Calculated properties

the (010) Cu2Ti surface in Cmcm, #63 (9.0 Å film) was studied in SevenNet-l3i5 (machine-learned potential), where its surface energy equals 1.44 J/m².
A Bi dopant on a Ti site in HfN4Ti4 in I4/m, #87 (1 in 16) was studied in SevenNet-l3i5 (machine-learned potential), where its substitution energy equals 6.46 eV.